DFT results

Q: What does DFT (LDA) give for defective SrHfO3 (perovskite, 8 f.u. cell, 1 Sr vacancy + 1 O vacancy) (most stable configuration found, stress-free, Pm symmetry, pseudocubic setting (a ≤ b ≤ c)) (remark: the same calculation in r2SCAN+rVV10 missed its lab check)?
A: The frequency of the soft mode polarized along a is 229 cm^-1, the soft-mode frequency along the b axis is 245 cm^-1, the frequency of the soft mode polarized along c is 197 cm^-1, the relative weight of the soft mode in the phonon part of the permittivity (E ∥ a) is 0.18, the soft-mode share of the b-axis lattice permittivity is 0.12 and the fractional soft-mode contribution to ε_ion along c is 0.11.